Simulation summary

Q: What does LDA give for zinc blende Zn0.67Mg0.33O with Sn on 2.08% of the cation sites and compensating vacancies on 2.08% of the cation sites (stress-free, one quasi-random Zn30Mg16SnO48 cell) (remark: not checked against measurements)?
A: The energy relative to the wurtzite phase is 37.0 meV per formula unit.

Q: What does ωB97M-V//ωB97X-D3(BJ) give for the gas-phase dissociative electron attachment e⁻ + TeCl(OMe) → Te(OMe)⁻ + Cl (remark: not checked against measurements)?
A: The thermochemical threshold energy at 0 K is 0.86 eV.

Q: What does transition-state theory on optB88-vdW//r2SCAN+rVV10 give for tricarbonyl(trimethylenemethane)ruthenium adsorbed on a full inhibitor layer of acetic acid (bound by AcOH + OH* → C2H3O2* + H2O; 4.5 per nm²) on hydroxylated (-111) surface of monoclinic ZrO2, with 4.5 bridging OH groups per nm² (1.33 nm² cell) (remark: not checked against measurements; with estimated vibrations)?
A: The Arrhenius activation energy of molecular desorption (250 °C) is 0.85 eV, the log10 of the rate constant of molecular desorption in s⁻¹ (150 °C) is 7.7, the log10 of the rate constant of molecular desorption in s⁻¹ (250 °C) is 9.6 and the log10 of the rate constant of molecular desorption in s⁻¹ (350 °C) is 10.9.

Task: estimate the rev-vdW-DF2 result for the surface reaction Me-amd(ads) + NH3(ads) → HMe-amd(ads) + NH2(ads) on Ru(10-15) (HMe-amd: N,N'-dimethylacetamidine, Me-amd: N,N'-dimethylacetamidinate) (remark: not checked against measurements).
Answer: reaction energy (each species adsorbed separately) -0.18 eV

Q: What does r2SCAN+rVV10 give for the reaction [C6H6N]* + Mo(cht)(CO)3 → [C6H6N]Mo(cht)(CO)2* + CO (Mo(cht)(CO)3 = tricarbonyl(cycloheptatriene)molybdenum) at a full inhibitor layer of aniline (bound by aniline + OH* → C6H6N* + H2O; 4.5 per nm²), less one molecule per cell, on amorphous Al2O3 surface with an OH density of 7.2 nm⁻² (1.11 nm² cell) (remark: not checked against measurements; a spectator ligand has slipped on or left its metal; from a constrained structure, not a true saddle; one patch of a glass that a learned potential made; the slab has a lower form)?
A: The transition-state energy (relative to the separated reactants) is 1.54 eV and the activation barrier (from the adsorbed state) is 2.25 eV.

Q: What does scalar-relativistic LDA give for an isolated system of one neutral beryllium atom and one neutral cadmium atom (lowest electronic state found, head-on collision, by centre-of-mass energy) (remark: not checked against measurements)?
A: The distance of closest approach (at 1000 eV) is 0.3627 Å and the distance of closest approach (at 3000 eV) is 0.2256 Å.

Q: What does LAK on r2SCAN geometries give for 4H-SiC (P63mc) with B on 6.25% of the C sites (3.0×10²¹ cm⁻³) (periodic array of neutral dopants, site beside 4 Si (quasi-cubic), at the undoped r2SCAN lattice, site symmetry 3m, no spin-orbit coupling) (remark: not checked against measurements; another form is close in energy, and other methods may prefer it; its carriers are neither clearly free nor bound; the valence band edge is ill-defined)?
A: The shift on doping of the lowest level into which the valence band edge splits (minority spin) is -0.225 eV, the spectral weight of the lowest level into which the valence band edge splits (minority spin) is 51 %, the shift on doping of the second-lowest level into which the valence band edge splits (minority spin) is 0.911 eV and the spectral weight of the second-lowest level into which the valence band edge splits (minority spin) is 43 %.

Task: estimate the LC-ωPBE-D3(BJ)/SMD//B3LYP-D4 result for the aqueous reaction of HF2⁻ and NH4⁺ with Si(NH2)3-NHSiH3 (a model cluster for Si3N4) that breaks the Si–N bond (3 further explicit waters, etchant at 1 mol/L, its parts already together, associative path) (remark: this method missed its lab check; in ωB97M-V/SMD it lies below a neighboring minimum, so is no barrier from that side).
Answer: Gibbs energy of the second transition state relative to the separated reactants (H transfer, 25 °C) -17.0 kJ/mol and Gibbs energy of the fourth transition state relative to the separated reactants (Si-N breaks, 25 °C) 6.8 kJ/mol

Task: estimate the r2SCAN result for a Zn atom (bonded to 5 O; 2.52 Å from the defect) at interstitial H (charge +1; as a hydroxyl; nearest metals Zn at 2.3 Å, Zn at 2.4 Å, Zn at 2.5 Å, Zn at 2.7 Å and Zn at 2.7 Å) in amorphous Ga-Zn oxide (Ga:Zn = 1:5) (remark: not checked against measurements; a learned potential made the glass; includes a lasting rearrangement of the glass; without the cell's charged background, about 0.2 eV higher per unit of positive charge; with the core hole its sign may differ).
Answer: initial-state Zn 1s binding-energy shift (relative to its element's mean in the defect-free film) -0.45 eV and initial-state Zn 1s binding-energy shift (relative to the same atom without the defect) -0.06 eV

Task: estimate the ωB97M-V//ωB97X-D3(BJ) result for the gas-phase dissociative electron attachment e⁻ + Ga(CH2SiMe3)Cl2 → Ga(CH2SiMe3)Cl + Cl⁻ (remark: not checked against measurements).
Answer: thermochemical threshold energy at 0 K 0.79 eV

Task: estimate the PBE0-D3(BJ) on r2SCAN+rVV10 geometries result for one Kr atom in Si32P4O74 model of phosphosilicate glass with one phosphorus atom per eight silicon atoms (at one cell's bottleneck, in a ring of 7 Si, 2 P and 9 O atoms, centred 1.93 Å from the nearest atom of the undisturbed glass, closest contact Kr to O 2.66 Å) (remark: not checked against measurements; the glass is a bond-switching model).
Answer: barrier to permeation (highest point of the easiest path through the glass, relative to the free gas) 1.98 eV and barrier to diffusion (highest point of the easiest path through the glass, relative to the lowest site) 2.21 eV

Task: estimate the r2SCAN with semicore states result for an O atom (bonded to 2 In and 1 Ga at 1.85 to 2.14 Å) in amorphous phase of InGaZnO4 (3 K/ps quench) (defect-free, quenched sample 5) (remark: such values missed their lab check; a learned potential made the glass; the sign means little, as η is near 1).
Answer: quadrupole coupling C_Q of ¹⁷O 5.32 MHz

Task: estimate the LAK on r2SCAN geometries result for GaAs (F-43m) with C on 6.25% of the Ga sites (1.4×10²¹ cm⁻³) (periodic array of neutral dopants, at the undoped r2SCAN lattice, no spin-orbit coupling) (remark: not checked against measurements; its carriers are neither clearly free nor bound; the conduction band edge is ill-defined).
Answer: shift on doping of the lowest level into which the conduction band edge splits (majority spin) -0.943 eV, spectral weight of the lowest level into which the conduction band edge splits (majority spin) 52 %, shift on doping of the second-lowest level into which the conduction band edge splits (majority spin) 0.614 eV and spectral weight of the second-lowest level into which the conduction band edge splits (majority spin) 40 %

Task: estimate the r2SCAN on r2SCAN+rVV10 geometries result for a surface Ir atom (bonded to 9 Ir, and to Cl of the adsorbate; 0.1 Å above the adsorbate-free surface's top heavy atom; one of 2 alike) beside intact adsorbed HfCl4 on clean (111) surface of iridium (coverage 0.98 per nm²).
Answer: Bader charge of Ir (ground state) 0.05 e and Bader charge of Ir (with the core hole, counting its charge) -0.10 e

Q: What does r2SCAN+rVV10 give for the reaction Si(nBu)(OH)3 → C4H11O3Si* + H* (by O-H scission; Si(nBu)(OH)3 = butyltrihydroxysilane) on amorphous HfO2 surface with an OH density of 6.7 nm⁻² (1.19 nm² cell) (remark: one patch of a glass that a learned potential made; other bonds change too)?
A: The Bader charge of the reacting Hf atom at the transition state is 2.74 e and the Bader charge of the reacting H atom at the transition state is 0.67 e.

Q: What does LAK on r2SCAN geometries give for an O atom (bonded to 2 In and 1 Zn at 1.90 to 2.06 Å) in amorphous 2:1:1 indium-gallium-zinc oxide (defect-free, quenched sample 1) (remark: such values missed their lab check; a learned potential made the glass)?
A: The quadrupole coupling C_Q of ¹⁷O is 4.38 MHz.

Q: What does harmonic transition-state theory on rev-vdW-DF2 give for hydrogen transfer to the surface (SiH2Cl2* → SiHCl2* + H*) on Si-terminated CoSi2(111) with an initial Si adatom density of 16.1 nm⁻² (1.12 nm² cell) (remark: this method missed its lab check on clean surfaces' barriers)?
A: The log10 of the forward rate constant in s⁻¹ (200 °C) is 6.6, the log10 of the forward rate constant in s⁻¹ (300 °C) is 7.6, the log10 of the forward rate constant in s⁻¹ (400 °C) is 8.3, the log10 of the backward rate constant in s⁻¹ (300 °C, per site at unit coverages) is 1.1 and the log10 of the reaction probability per collision from the gas (300 °C) is -5.5.

Q: What does RPBE on rescaled r2SCAN geometries give for O in an interstitial position in platinum (Fm-3m) (most stable site, O next to 4 Pt, O taken from O2 gas) (remark: the same calculation in r2SCAN missed its lab check on heats of solution; run without spin, though r2SCAN would give the crystal moments)?
A: The solution energy (without zero-point energy) is 1.79 eV and the solution energy (with zero-point energy from r2SCAN) is 1.84 eV.

Task: estimate the a collision-limit estimate on r2SCAN-D4//PBE0-D3(BJ) result for the gas-phase reaction SnF4(NMe3) → SnF4 + NMe3 (remark: not checked against measurements).
Answer: log10 of an upper bound on the high-pressure rate constant in s⁻¹ (200 °C) 2.8, log10 of an upper bound on the high-pressure rate constant in s⁻¹ (300 °C) 5.6 and log10 of an upper bound on the high-pressure rate constant in s⁻¹ (400 °C) 7.5

Task: estimate the scalar-relativistic r2SCAN result for an isolated system of one neutral yttrium atom and one neutral silver atom (lowest electronic state found, classical scattering by the repulsive part of the potential, by centre-of-mass energy) (remark: not checked against measurements).
Answer: momentum-transfer cross section (at 100 eV) 4.79 Å², momentum-transfer cross section (at 300 eV) 3.08 Å², momentum-transfer cross section (at 1000 eV) 1.78 Å² and momentum-transfer cross section (at 3000 eV) 0.941 Å²

Task: estimate the rev-vdW-DF2 on r2SCAN+rVV10 geometries result for one H2 molecule in Si3N4 glass (remark: not checked against measurements; a learned potential made the glass; for the intact gas, which may also react with the glass; in some cells the gas reacts beyond the saddle).
Answer: barrier to permeation (highest point of the easiest path through the glass, relative to the free gas, median over 5 cells) 2.72 eV and barrier to diffusion (highest point of the easiest path through the glass, relative to the lowest site, median over 5 cells) 2.67 eV

Q: What does HSE06 (relaxed in HSE06) give for interstitial H2 in a-Ga2O3 (mean over sites beside voids) (remark: a learned potential made the glass; not checked against measurements)?
A: The lowest single-hop barrier (charge 0, from H2 to one H on metal and a hydroxyl) is 0.91 eV and the lowest single-hop barrier (charge 0, H2 moves to another place) is 1.39 eV.

Task: estimate the binary-encounter-Bethe (BEB) theory on Hartree-Fock orbitals with an ωB97M-V threshold result for gaseous W(CO)2 (name: dicarbonyltungsten) (remark: not checked against measurements; Hartree-Fock's electronic state may differ from DFT's).
Answer: total electron-impact ionization cross section at 50 eV 10.9 Å², total electron-impact ionization cross section at 70 eV 11.6 Å², total electron-impact ionization cross section at 100 eV 11.3 Å², total electron-impact ionization cross section at 200 eV 9.24 Å², total electron-impact ionization cross section at 500 eV 5.57 Å² and total electron-impact ionization cross section at 1000 eV 3.41 Å²

Q: What does HSE06 give for the N-for-O substitution in amorphous In-Zn oxide with 2 In to every 1 Zn (at an O site originally bonded to In at 2.10 Å, In at 2.18 Å, In at 2.26 Å, In at 2.26 Å) (remark: a learned potential made the glass; not checked against measurements, and a related check on crystals missed; the RPA puts such levels lower in energy; one site in one model)?
A: The transition level below conduction band (+1/-1) is 0.08 eV.